First-principles data

Compound  Symmetry  System  Method  Remark  Theoretical VBM–CBM gap [eV]
Sn2STe  Pmc21  (010) surface, 13.8 Å film  DFT-HSE06  doubtful: the cells may differ in a second way, such as a distortion that only some of them made, so their differences needn't come from the stated change  0.87
HfZr4Zn  P4/mmm  (110) surface, 8.9 Å film  DFT-HSE06  -  0.00